DFT results

Hf impurity in the Σ17 (410)/[001] symmetrical tilt grain boundary of fcc Cu, areal solute density 1/0.79 nm⁻²
functional: DFT-r2SCAN
remark: not checked against measurements
segregation energy to the free surface, referenced to a substitutional solute in bulk Cu, most favourable site on either fracture surface (negative favours segregation): -0.32 eV